Calculated properties

With r2SCAN meta-GGA, we obtain for InAlP2 (001) with a NiSb2 overlayer a γ_int of 0.76 J/m². With r2SCAN meta-GGA, we obtain for Ge (001) with a Zr2Si overlayer a γ_int of 0.37 J/m². Calculations on AlN (0001) with a TaSn2 overlayer with r2SCAN meta-GGA yield a γ_int of 1.85 J/m². With r2SCAN meta-GGA, we obtain for InGaP2 (001) with a Ti3AlC2 overlayer a γ_int of -1.10 J/m². With r2SCAN meta-GGA, we obtain for GaN (0001) with an Os overlayer a γ_int of 2.89 J/m². Calculations on InP (001) with a TiN overlayer with r2SCAN meta-GGA yield a γ_int of 1.42 J/m². Calculations on AlGaN2 (000-1) with a Pd2B overlayer with r2SCAN meta-GGA yield a γ_int of 1.79 J/m². With r2SCAN meta-GGA, we obtain for β-Ga2O3 (001) with a RhSb overlayer a γ_int of 1.48 J/m². Calculations on Ta3Sn on N-terminated diamond(110) with r2SCAN meta-GGA yield a γ_int of 4.88 J/m². Calculations on PdSn3 on ZnO(10-10) with r2SCAN meta-GGA yield a γ_int of 0.86 J/m². With r2SCAN meta-GGA, we obtain for YTe on ZnTe(110) a γ_int of -0.52 J/m². Calculations on diamond (111) with an AuAl2 overlayer with r2SCAN meta-GGA yield a γ_int of 3.20 J/m². Calculations on α-Ga2O3 (0001) with a TaIr overlayer with r2SCAN meta-GGA yield a γ_int of 1.60 J/m². Calculations on HfGa2 on GaP(001) with r2SCAN meta-GGA yield a γ_int of 0.92 J/m². With r2SCAN meta-GGA, we obtain for Mo on Ge(001) a γ_int of 1.32 J/m². Calculations on O-terminated diamond (111) with an AuGa overlayer with r2SCAN meta-GGA yield a γ_int of -3.36 J/m². With r2SCAN meta-GGA, we obtain for 6H-SiC (0001) with a BeCu overlayer a γ_int of 2.05 J/m². Calculations on 4H-SiC (000-1) with a SrSi overlayer with r2SCAN meta-GGA yield a γ_int of 1.92 J/m². With r2SCAN meta-GGA, we obtain for SiGe (001) with a Zr5Pb3 overlayer a γ_int of -0.26 J/m². Calculations on RhTe on 6H-SiC(0001) with r2SCAN meta-GGA yield a γ_int of 0.95 J/m². With r2SCAN meta-GGA, we obtain for H-terminated diamond (001) with a Ta2Se overlayer a γ_int of 0.41 J/m². With r2SCAN meta-GGA, we obtain for β-Ga2O3 (-201) with an YAu overlayer a γ_int of -4.68 J/m². With r2SCAN meta-GGA, we obtain for MoPt2Si3 on Ge(111) a γ_int of 0.62 J/m². With r2SCAN meta-GGA, we obtain for Si (110) with a TiC overlayer a γ_int of 0.59 J/m². With r2SCAN meta-GGA, we obtain for Cr3Si on Si(110), with segregated Se a γ_int of 1.56 J/m². Calculations on Ni2Si on AlGaAs2(110) with r2SCAN meta-GGA yield a γ_int of 1.52 J/m². Calculations on CdTe (110) with a Cd overlayer with r2SCAN meta-GGA yield a γ_int of 0.54 J/m². With r2SCAN meta-GGA, we obtain for Si (001) with a Ti2Ga3 overlayer a γ_int of 0.79 J/m². With r2SCAN meta-GGA, we obtain for AlN (0001) with a VB2 overlayer a γ_int of 2.57 J/m². With r2SCAN meta-GGA, we obtain for SiGe (001) with a Ni3B overlayer a γ_int of 0.24 J/m². Calculations on Si (001) with a NiSi overlayer, with segregated Li with r2SCAN meta-GGA yield a γ_int of 1.17 J/m². Calculations on VNi3 on SiGe(001) with r2SCAN meta-GGA yield a γ_int of 0.43 J/m².